[MVS] AgNi3Cu2 (P-3m1): DOS within ~0.4 eV of EF = 1.056 states/eV per atom, spin polarization around the Fermi energy = -70.02 %, largest atomic spin magnetic moment = 0.581 Bohr magnetons